Compound & Space group & Case & Method & Density of states within about 0.4 eV of the Fermi energy [states/eV per atom] \\
\hline
Ti$_2$Pt$_2$NiCuAl$_2$ & #115 & - & BEEF-vdW & 0.624 \\
Sr$_3$NbAl$_2$O$_9$ & #164 & neutral Sr vacancy (site 2 of 2), 45-atom cell & LDA & 0.443 \\
Rh$_3$In$_4$ & #166 & neutral In self-interstitial, 28-atom cell & r²SCAN & 0.345 \\
Ti$_2$MoGe$_6$ & #21 & Hf on the Ti site, 1 in 8 & HSE06 & 0.269 \\
In$_4$HgTe$_3$ & #13 & neutral In vacancy (next to 2 Hg and 4 Te), 32-atom cell & PBEsol & 0.369 \\
ScAu$_2$Zn & #225 & Nb on the Sc site, 12.5% Nb & r²SCAN & 0.450 \\
Sr$_2$PtCu$_3$As$_4$ & #115 & Pb on the As site (site 2 of 3), 6.25% Pb & HSE12s & 0.311 \\
NiCu$_7$ & #10 & neutral Cu vacancy (site 4 of 5), 32-atom cell & PBEsol & 0.473 \\
ZnSnCSe & #24 & As on the Se site, 12.5% As & WC & 0.169 \\
A15 Nb3Al & Pm-3n & Co substituting for Nb, 1 in 24 & r²SCAN & 1.080 \\
rocksalt indium(III) phosphide & #225 & Sb on the P site, 1 in 16 & r²SCAN & 0.460 \\
Ba$_2$IrCu & #160 & neutral antisite Cu on the Ir sublattice, 28-atom cell & HSE06 & 0.481 \\